Calculations on a (110)-oriented surface of WMoSi4 [P4/mmm, tetragonal] (thickness t = 6.8 Å) with PBEsol yield a N(E) within ~0.2 eV of EF of 0.664 states/eV per atom.

Calculations on a (100)-oriented surface of Cd4HgTe5 [Imm2, orthorhombic] (thickness t = 6.9 Å) with r2SCAN yield a VBM depth below vacuum of 5.38 eV.

Calculations on HfZr4N5 [Immm, orthorhombic] with PET-MAD-S 1.6 (machine-learned potential) yield a heat of formation of -1.97 eV atom⁻¹.

Calculations on InGaSb2 [Cm, monoclinic] with PBE yield a heat of formation of 0.01 eV atom⁻¹.